Crystal & Space group & Case & Theory & Remark & Surface energy [J/m²] \\
\hline
ordered PdIn$_{0.5}$Al$_{0.5}$(110) surface & P4/mmm & film thickness 4.3 Å & DFT (PBEsol) & - & 1.25 \\
Ti$_2$Te(101) surface & I4/mmm & film thickness 13.0 Å & HSE06 hybrid DFT & doubtful: it includes the strain energy of another functional's geometry & 1.66 \\